## ordered Rb0.5K0.5Ba0.5Sr0.5Cl3 (R3)
MS-PBEl results
calculated smallest direct gap: 6.056 eV

## V3WSi2 (Fmm2)
r2SCAN+SOC results
density of states within about 0.2 eV of the Fermi level: 0.930 states/eV per atom

## rhombohedral vanadium sesquioxide, -2% (10-10) biaxial strain
MGGAC results
magnetic moment: 0.80 μB per atom

## BeHgZn3S3Te2 (Cm)
vdW-DF-cx results
calculated smallest direct gap: 0.601 eV

## AgBiSBr2 (Cmcm)
DFT-LDA results
formation energy: -0.68 eV per atom

## CdZnTe2 (Pmm2)
DFT (PBEsol) results
volume: 30.9 Å³ per atom

## Ga3Al2Bi3Sb2 (C2)
PET-OMat-S (machine-learned potential) results
transverse speed of sound in a polycrystal: 2.024 km/s
elastic Debye temperature: 210.3 K

## Hf3Ti3Mo2WCu3 (Imm2)
DFT (PBEsol) results
longitudinal speed of sound in a polycrystal: 4.790 km/s
transverse speed of sound in a polycrystal: 2.410 km/s
elastic Debye temperature: 320.3 K

## ordered GaTe0.125Se0.875 (P3m1), uniaxial strain ∥ [11-20]: -1.5%
r2SCAN+D3(BJ) results
remark: without LO-TO splitting
highest zone-center phonon: 310 cm⁻¹

## V2TaSn (Cmcm), under biaxial strain of -2.25% in the (001) plane, other dimensions fixed
r2SCAN meta-GGA results
mean distance to the nearest neighbour: 2.628 Å
shortest distance from Ta to its first shell of neighbours: 2.603 Å
longest distance from Ta to its first shell of neighbours: 3.316 Å

## NiAu2CuSn2 (Immm)
r2SCAN meta-GGA results
remark: without LO-TO splitting
highest zone-center phonon: 187 cm⁻¹

## Hf2TaTiN2 (Amm2)
PET-MAD-S 1.6 (machine-learned potential) results
volume: 14.0 Å³ per atom